Calculated properties

Crystal; Symmetry; Functional; Nearest-neighbour bond length d(Eu–S) [Å]; Nearest-neighbour bond length d(Cs–S) [Å]
CsEuS2; R-3m, No. 166; r2SCAN+rVV10; 2.83; 3.49